First-principles data

An O atom (bonded to 2 In and 1 Ga; 2.74 Å from the defect) at an O vacancy (charge +2; the missing O was bonded to 2 In and 1 Ga; nearest metals In at 2.4 Å, Ga at 2.5 Å, In at 2.6 Å, Ga at 3.2 Å and In at 3.4 Å) in reduced-density amorphous InGaZnO4 (ρ = 5.24 g cm⁻³) was studied in HSE06 on r2SCAN geometries (remark: such values missed their lab check; a learned potential made the glass), where its ¹⁷O quadrupolar coupling constant C_Q equals 4.61 MHz.